First-principles data

Task: estimate the r2SCAN+rVV10 result for Ta$_{3}$Nb$_{4}$Fe [P4/mmm].
Answer: density of states within about 0.4 eV of the Fermi energy 1.102 states/eV per atom, electron spin polarization in an energy window around E$_{F}$ 0.27 % and maximum site-projected spin moment 2.093 μB

Task: estimate the SG4 result for ScTi$_{15}$Ni$_{8}$ [R$\bar{3}$m].
Answer: density of states within about 0.4 eV of the Fermi energy 1.397 states/eV per atom

Q: What does TM give for a neutral Zr interstitial in Zr2NiAl8 [P4/mmm] (44-atom cell)?
A: The density of states within about 0.4 eV of the Fermi energy is 0.388 states/eV per atom.

Q: What does HSE06 give for a neutral Ca-on-Ru antisite in CaRu2C2 [I4/mmm] (25-atom cell)?
A: The density of states within about 0.4 eV of the Fermi energy is 0.239 states/eV per atom.

Q: What does GGA-PBEsol give for PbSi$_{8}$C [Cm]?
A: The density of states within about 0.4 eV of the Fermi energy is 0.200 states/eV per atom.

Q: What does vdW-DF-cx give for WN [Cmcm]?
A: The density of states within about 0.4 eV of the Fermi energy is 0.334 states/eV per atom.

Task: estimate the r²SCAN result for HfTi$_{2}$VN$_{4}$ [P4mm].
Answer: density of states within about 0.4 eV of the Fermi energy 0.532 states/eV per atom

Task: estimate the r2SCAN+SOC result for neutral V$_\text{Zr}$ (11-fold site) in Zr$_{6}$PdTe$_{2}$ [P31m] (27-atom cell).
Answer: density of states within about 0.4 eV of the Fermi energy 0.706 states/eV per atom

Task: estimate the HISS result for Mn$_\text{Mg}$ in MgScZr$_{2}$C [P4/mmm] (1 in 8).
Answer: density of states within about 0.4 eV of the Fermi energy 0.358 states/eV per atom, electron spin polarization in an energy window around E$_{F}$ -3.68 %, net magnetic moment of the simulation cell (spin only) 3.742 μB and maximum site-projected spin moment 4.755 μB

Q: What does AM05 give for Li substituting for Pd (site 1 of 2) in D022 NbPd3 [I4/mmm] (16.7% Li)?
A: The density of states within about 0.4 eV of the Fermi energy is 0.621 states/eV per atom.

Q: What does HSE06 give for NbPt$_{2}$S$_{3}$Te$_{3}$ [Cm]?
A: The density of states within about 0.4 eV of the Fermi energy is 0.315 states/eV per atom.

Task: estimate the vdW-DF2 result for Hf6VSb2 [P31m].
Answer: density of states within about 0.4 eV of the Fermi energy 0.796 states/eV per atom